Computed values

crystal  symmetry  method  result
Li₄O₆SbSc  C2, no. 5  r²SCAN with spin–orbit coupling  valence spin splitting 0.00 meV; conduction spin splitting 0.00 meV
CeKO₅V  C2/c, no. 15  r²SCAN with spin–orbit coupling  valence spin splitting 0.00 meV; valence spin splitting coefficient α 0.00 eV Å; conduction spin splitting 0.00 meV; conduction spin splitting coefficient α 0.00 eV Å
C₂₀H₁₆Cl₂O₄  P-1, no. 2  r²SCAN with spin–orbit coupling  valence spin splitting 0.00 meV; valence spin splitting coefficient α 0.00 eV Å; conduction spin splitting 0.00 meV; conduction spin splitting coefficient α 0.00 eV Å
C₁₈H₂₆N₆O₁₀  P-1, no. 2  r²SCAN with spin–orbit coupling  valence spin splitting 0.00 meV; valence spin splitting coefficient α 0.00 eV Å; conduction spin splitting 0.00 meV; conduction spin splitting coefficient α 0.00 eV Å
C₂₀H₁₈N₄O₁₂S₂  P-1, no. 2  r²SCAN with spin–orbit coupling  valence spin splitting 0.00 meV; valence spin splitting coefficient α 0.00 eV Å; conduction spin splitting 0.00 meV; conduction spin splitting coefficient α 0.00 eV Å
MgO₃Pd  R3c, no. 161  r²SCAN with spin–orbit coupling  valence spin splitting 12 meV; valence spin splitting coefficient α 0.10 eV Å; conduction spin splitting 5 meV; conduction spin splitting coefficient α 0.14 eV Å
Br₈Cd₂PdRb₂  C2/m, no. 12  r²SCAN with spin–orbit coupling  valence spin splitting 0.00 meV; valence spin splitting coefficient α 0.00 eV Å; conduction spin splitting 0.00 meV; conduction spin splitting coefficient α 0.00 eV Å
GaRh₂SbTa₂  I-42d, no. 122  r²SCAN with spin–orbit coupling  valence spin splitting 10 meV; valence spin splitting coefficient α 0.23 eV Å; conduction spin splitting 0.00 meV; conduction spin splitting coefficient α 0.10 eV Å
Tl2BiGaO4  Pmn21  r²SCAN with spin–orbit coupling  valence spin splitting 0.00 meV; valence spin splitting coefficient α 0.11 eV Å; conduction spin splitting 4 meV
K₂NpRb₃S₆  C2/m, no. 12  r²SCAN with spin–orbit coupling  valence spin splitting 0.00 meV; valence spin splitting coefficient α 0.00 eV Å; conduction spin splitting 0.00 meV; conduction spin splitting coefficient α 0.00 eV Å
Ca(N₃)₂·2H₂O  P2₁/c, no. 14  r²SCAN with spin–orbit coupling  valence spin splitting 0.00 meV; valence spin splitting coefficient α 0.00 eV Å; conduction spin splitting 0.00 meV; conduction spin splitting coefficient α 0.00 eV Å
AgGaO₄Zn₂  I-42m, no. 121  r²SCAN with spin–orbit coupling  valence spin splitting 45 meV; conduction spin splitting 0.00 meV
AgIn2S3Cl  R-3m  r²SCAN with spin–orbit coupling  valence spin splitting 0.00 meV; valence spin splitting coefficient α 0.00 eV Å; conduction spin splitting 0.00 meV; conduction spin splitting coefficient α 0.00 eV Å
F₆In₃Sc  Fmmm, no. 69  r²SCAN with spin–orbit coupling  valence spin splitting 0.00 meV; valence spin splitting coefficient α 0.00 eV Å; conduction spin splitting 0.00 meV; conduction spin splitting coefficient α 0.00 eV Å
BNaO₄Si  P6₃, no. 173  r²SCAN with spin–orbit coupling  valence spin splitting 0.00 meV; conduction spin splitting 0.00 meV
B₆CaO₁₈Sr₆Zr  R-3, no. 148  r²SCAN with spin–orbit coupling  valence spin splitting 0.00 meV; valence spin splitting coefficient α 0.00 eV Å; conduction split off energy 0.070 eV; conduction spin splitting 0.00 meV; conduction spin splitting coefficient α 0.00 eV Å
F₆Ga₂Si  Fm-3m, no. 225  r²SCAN with spin–orbit coupling  valence spin splitting 0.00 meV; valence spin splitting coefficient α 0.00 eV Å; conduction spin splitting 0.00 meV; conduction spin splitting coefficient α 0.00 eV Å
As₂O₈Pb₃  R-3m, no. 166  r²SCAN with spin–orbit coupling  valence spin splitting 0.00 meV; valence spin splitting coefficient α 0.00 eV Å; conduction spin splitting 0.00 meV; conduction spin splitting coefficient α 0.00 eV Å
Li₂PbSe₄Si  Cm, no. 8  r²SCAN with spin–orbit coupling  valence spin splitting 0.00 meV; valence spin splitting coefficient α 0.12 eV Å; conduction spin splitting 740 meV
Na2YCuF8  P-1  r²SCAN with spin–orbit coupling  valence spin splitting 0.00 meV; valence spin splitting coefficient α 0.00 eV Å; conduction spin splitting 0.00 meV; conduction spin splitting coefficient α 0.00 eV Å
CuNaS₂SeZr  Cmcm, no. 63  r²SCAN with spin–orbit coupling  valence spin splitting 0.00 meV; valence spin splitting coefficient α 0.00 eV Å; conduction spin splitting 0.00 meV; conduction spin splitting coefficient α 0.00 eV Å
C₁₅H₁₇NO₂S  P-1, no. 2  r²SCAN with spin–orbit coupling  valence spin splitting 0.00 meV; valence spin splitting coefficient α 0.00 eV Å; conduction spin splitting 0.00 meV; conduction spin splitting coefficient α 0.00 eV Å
LaO₄Ta  P2/c, no. 13  r²SCAN with spin–orbit coupling  valence spin splitting 0.00 meV; valence spin splitting coefficient α 0.00 eV Å; conduction spin splitting 0.00 meV; conduction spin splitting coefficient α 0.00 eV Å
C₁₀H₆N₄O₄S₂  P2₁/c, no. 14  r²SCAN with spin–orbit coupling  valence spin splitting 0.00 meV; valence spin splitting coefficient α 0.00 eV Å; conduction spin splitting 0.00 meV; conduction spin splitting coefficient α 0.00 eV Å